According to DFT-r2SCAN, the 193Ir Mössbauer effect in Remeika phase Sr3Ir4Sn13 has a ΔEQ(Ir) of 0.92 mm/s, a Vzz at the Ir nucleus of 5.99 ×10²¹ V/m² and a ηQ(Ir) of 0.00.